- HfPd5P (space group P4/mmm): r2SCAN elastic shear modulus 56.5 GPa, Young's modulus E 154 GPa, ν 0.36, density ρ 11.3 g/cc, bulk modulus (K) 185 GPa, elastic anisotropy (universal index) 0.61
- Zn4Ga3 (space group Immm): r2SCAN R(450 nm) 88 %, R(550 nm) 87 %, R(633 nm) 86 %, R(650 nm) 86 %
- Rb2OsO3 (space group P63/m): r2SCAN+rVV10 mean atomic volume 23 A^3/atom
- Y3Pd8Au (space group R3m): r2SCAN nearest-neighbour Pd–Pd distance 2.64 Å, shortest Y–Pd bond length 2.95 Å, shortest Pd–Au bond length 3.04 Å